Relaxed structures from a DFT study of the aqueous oxidation of the Ga-Sb bond of Ga(OH)2(H2O)-SbH2 (a cluster model of GaSb) by Br2; 3 further explicit waters

They can include metastable forms and fragments. Learned potentials proposed many of the starting structures.

An intermediate (2 Br, 1 Ga, 12 H, 6 O and 1 Sb atoms, singlet), relaxed in B3LYP-D4 in a continuum of water:
22
pbc="F F F"
O -1.819 -2.111 1.175
Ga -0.738 -1.251 0.003
O -0.241 -2.047 -1.564
O -1.397 0.461 -0.522
Sb 1.622 -0.555 1.266
Br -1.095 -0.252 3.823
Br 1.846 1.969 1.578
O -2.068 1.874 1.541
O 1.779 -0.499 -2.553
O 0.211 1.664 -2.127
H -1.748 -1.676 2.054
H -0.005 -2.98 -1.441
H -0.788 0.979 -1.163
H -1.651 1.067 0.258
H 2.13 -1.049 2.794
H 3.055 -0.755 0.387
H -1.552 2.692 1.62
H -1.774 1.312 2.301
H 2.495 -0.525 -1.899
H 1.106 -1.144 -2.217
H -0.213 1.897 -2.968
H 0.847 0.93 -2.344

An intermediate (2 Br, 1 Ga, 12 H, 6 O and 1 Sb atoms, singlet), relaxed in B3LYP-D4 in a continuum of water:
22
pbc="F F F"
O -1.331 -2.391 1.146
Ga -0.385 -1.29 0.048
O 0.228 -1.96 -1.535
O -1.426 0.233 -0.46
Sb 1.577 -0.15 1.587
Br -0.338 -0.211 3.726
Br 3.667 0.051 -0.168
O -2.409 1.437 1.632
O 1.555 -0.016 -2.89
O -0.117 1.872 -1.94
H -1.353 -2.038 2.052
H 0.748 -2.77 -1.418
H -0.942 0.92 -1.048
H -1.922 1.022 2.374
H 1.743 1.482 1.946
H 2.594 -0.946 2.66
H -1.842 0.72 0.326
H -3.341 1.213 1.788
H 2.337 0.102 -2.32
H 1.081 -0.779 -2.469
H -0.648 2.253 -2.657
H 0.522 1.246 -2.379

An intermediate (2 Br, 1 Ga, 12 H, 6 O and 1 Sb atoms, singlet), relaxed in B3LYP-D4 in a continuum of water:
22
pbc="F F F"
O -0.043 -1.665 -0.466
Ga -0.696 -0.606 0.884
O -1.899 -0.895 2.235
O -2.026 0.27 -0.386
Sb 0.666 1.897 0.978
Br 2.443 -3.511 0.886
Br 3.104 1.572 0.243
O -0.925 1.54 -2.356
O 0.841 -1.116 2.217
O 0.943 -0.37 -2.606
H 0.669 -2.266 -0.159
H -0.182 0.903 -2.543
H -1.619 0.802 -1.156
H -2.661 0.859 0.054
H 1.012 2.705 2.425
H 0.343 3.236 -0.008
H -2.796 -0.628 1.986
H -0.497 2.343 -2.02
H 1.408 -1.882 1.909
H 0.505 -1.354 3.098
H 0.597 -0.894 -1.832
H 0.812 -0.938 -3.38

The products' complex (2 Br, 1 Ga, 12 H, 6 O and 1 Sb atoms, singlet), relaxed in B3LYP-D4 in a continuum of water:
22
pbc="F F F"
O 0.852 -1.977 -1.387
Ga 1.444 -0.399 -0.668
O 0.361 1.093 -0.982
O 1.131 -0.678 1.218
Sb 0.578 3.029 0.573
Br 3.725 0.064 -0.986
Br 0.691 5.515 1.756
O -2.214 0.515 -0.133
O -1.235 -1.375 1.564
O -1.083 -3.433 -0.204
H 0.982 -2.039 -2.345
H 0.395 1.405 -1.901
H 0.126 -0.974 1.422
H 1.313 0.108 1.764
H 1.63 3.611 -0.651
H -0.807 3.549 -0.296
H -2.546 1.329 0.277
H -1.33 0.759 -0.498
H -1.271 -2.197 1.007
H -1.706 -0.69 1.021
H -0.684 -4.249 0.136
H -0.353 -2.966 -0.688

The products' complex (2 Br, 1 Ga, 12 H, 6 O and 1 Sb atoms, singlet), relaxed in B3LYP-D4 in a continuum of water:
22
pbc="F F F"
O 0.539 -2.142 -1.906
Ga 1.204 -0.665 -1.038
O 0.16 0.797 -1.523
O 0.817 -0.886 0.834
Sb -0.748 2.381 0.032
Br 3.517 -0.293 -1.219
Br -1.494 4.663 1.459
O 1.861 0.94 2.397
O -1.728 -1.154 1.148
O -2.092 -2.326 -1.26
H 1.043 -2.948 -1.719
H 0.444 1.232 -2.342
H -0.186 -0.977 1.015
H 1.186 -0.177 1.451
H 0.876 2.924 0.172
H -0.982 3.287 -1.406
H 1.699 1.816 2.008
H 1.448 0.978 3.275
H -1.96 -1.591 0.284
H -2.103 -0.26 1.088
H -2.363 -3.255 -1.213
H -1.138 -2.343 -1.537

The reactants' complex (2 Br, 1 Ga, 12 H, 6 O and 1 Sb atoms, singlet), relaxed in B3LYP-D4 in a continuum of water:
22
pbc="F F F"
O -1.217 -0.334 0.318
Ga 0.601 -0.195 0.813
O 0.827 -0.477 2.627
O 0.689 1.793 0.589
Sb 2.357 -1.232 -0.872
Br 0.801 -3.912 0.325
Br -0.505 -5.692 1.761
O -1.936 2.189 1.047
O 0.847 2.106 -2.009
O -1.108 0.236 -2.333
H -1.627 -1.17 0.586
H 0.036 -0.206 3.118
H -0.206 2.156 0.84
H 0.797 2.014 -0.393
H 3.472 -1.605 0.377
H 1.656 -2.959 -0.858
H -2.217 2.263 1.972
H -1.934 1.219 0.85
H 0.528 2.957 -2.347
H 0.134 1.449 -2.228
H -0.785 -0.551 -2.798
H -1.21 -0.049 -1.386

An intermediate (2 Br, 1 Ga, 12 H, 6 O and 1 Sb atoms, singlet), relaxed in B3LYP-D4 in a continuum of water:
22
pbc="F F F"
O -1.095 0.662 -1.649
Ga 0.723 0.424 -1.909
O 1.171 -1.351 -2.079
O 0.554 -2.544 0.293
Sb 1.452 1.164 0.626
Br 3.975 0.274 0.766
Br 1.703 1.857 -3.499
O -2.141 0.307 2.292
O -1.942 -1.325 0.136
O -0.789 1.998 0.716
H -1.579 0.922 -2.449
H 2.098 -1.478 -2.336
H 1.057 -2.075 0.976
H 0.861 -2.147 -0.562
H 1.023 0.343 2.026
H 1.881 2.702 1.149
H -2.097 -0.375 1.568
H -1.59 -0.046 3.007
H -1.291 1.454 1.39
H -1.091 -1.813 0.242
H -1.146 1.694 -0.155
H -1.736 -0.647 -0.548

An intermediate (2 Br, 1 Ga, 12 H, 6 O and 1 Sb atoms, singlet), relaxed in B3LYP-D4 in a continuum of water:
22
pbc="F F F"
O -0.614 -0.685 1.745
Ga -1.547 -0.795 0.169
O 2.026 -0.463 0.71
O -1.103 -2.294 -0.813
Sb -0.704 1.287 -1.408
Br -2.364 0.863 -3.494
Br -3.852 -0.483 0.533
O -0.658 1.95 2.413
O 0.889 1.918 0.205
O 1.509 -1.969 -1.474
H 0.348 -0.715 1.551
H 2.92 -0.597 1.057
H -0.228 2.101 3.267
H -1.655 -2.395 -1.604
H 0.638 1.271 -2.419
H -1.152 2.905 -1.317
H 1.943 -1.044 -0.094
H -0.704 0.963 2.308
H 0.387 2.075 1.052
H 1.426 1.098 0.388
H 1.943 -2.835 -1.487
H 0.552 -2.158 -1.286
